corundum (Al₂O₃), interstitial W (Wᵢ), charge +2, spin 1, about S6 symmetry, nucleus: O with 4 Al at 1.86 to 2.00 Å, 3.3 Å from the atom with the most spin, mean of 6 alike / r2SCAN on HSE06 geometries (remark: in a test radical the isotropic part was over 25% off the all-electron value) / ¹⁷O A_iso: 0.36 MHz / anisotropic ¹⁷O hyperfine coupling constant b (A∥ = a + 2b): -0.23 MHz
monoclinic ZrO₂, complex of a Mg-for-Zr substitution and interstitial H (Mg_{Zr}–Hᵢ), charge 0, spin 1/2, about C1 symmetry, nucleus: O with 3 Zr at 2.08 to 2.17 Å and 1 O at 2.35 Å, 2.35 Å from the atom with the most spin / PBEsol on HSE06 geometries (remark: this charge is never the stable one) / ¹⁷O A_iso: -27.2 MHz / anisotropic ¹⁷O hyperfine coupling constant b (A∥ = a + 2b): -40.4 MHz / ¹⁷O quadrupolar coupling constant CQ: -3.87 MHz / integrated spin magnetization in the atom's Voronoi volume: 0.262 electrons
monoclinic Ga₂O₃, complex of a Fe-for-Ga substitution and a Sn-for-Ga substitution (FeGa–SnGa), charge +1, spin 5/2, on the Ga site with 6 O at a mean 2.00 Å and the Ga site with 6 O at a mean 2.00 Å, about C1 symmetry, nucleus: O with 2 Ga at 1.89 to 2.13 Å, 1 Sn at 2.09 Å and 1 Fe at 2.10 Å, 2.1 Å from the atom with the most spin / r2SCAN on HSE06 geometries (remark: in a test radical the isotropic part was over 25% off the all-electron value) / ¹⁷O A_iso: -10.4 MHz / anisotropic ¹⁷O hyperfine coupling constant b (A∥ = a + 2b): -2.78 MHz
ferroelectric orthorhombic HfO₂, Ta-for-Hf substitution (TaHf), charge -2, spin 1/2, about C1 symmetry, nucleus: O with 3 Hf at 2.05 to 2.49 Å and 1 Ta at 2.10 Å, 2.1 Å from the atom with the most spin / DD-PBE0 on HSE06 geometries (remark: this charge is never the stable one; the electron may be partly the host's own) / ¹⁷O A_iso: 0.16 MHz / anisotropic ¹⁷O hyperfine coupling constant b (A∥ = a + 2b): -4.76 MHz / ¹⁷O quadrupolar coupling constant CQ: -1.33 MHz / integrated spin magnetization in the atom's Voronoi volume: 0.052 electrons
HfZrO4 [Pc], S on O's site, polar orthorhombic phase, Hf and Zr in alternate (001) planes, charge +1, spin 1/2, on the O site with 2 Hf and 1 Zr at a mean 2.11 Å, about C1 symmetry, nucleus: O with 2 Hf at 2.07 to 2.20 Å and 1 Zr at 2.17 Å, 2.6 Å from the atom with the most spin / r2SCAN on HSE06 geometries (remark: this charge is never the stable one; in a test radical the isotropic part was over 25% off the all-electron value) / ¹⁷O A_iso: -27.3 MHz / anisotropic ¹⁷O hyperfine coupling constant b (A∥ = a + 2b): -18.0 MHz
HfSiO₄ [I4₁/amd], vanadium-for-Hf substitution, charge 0, spin 1/2, about D2d symmetry, nucleus: O with 1 Si at 1.63 Å, 1 Hf at 2.11 Å and 1 V at 2.17 Å, 2.17 Å from the atom with the most spin, mean of 4 alike / DFT-HSE06 / ¹⁷O A_iso: 6.37 MHz / anisotropic ¹⁷O hyperfine coupling constant b (A∥ = a + 2b): 3.82 MHz / ¹⁷O quadrupolar coupling constant CQ: 4.05 MHz / nuclear quadrupole coupling asymmetry η: 0.50 / integrated spin magnetization in the atom's Voronoi volume: -0.023 electrons / atomic s spin population ρs (PAW sphere): -0.001 electrons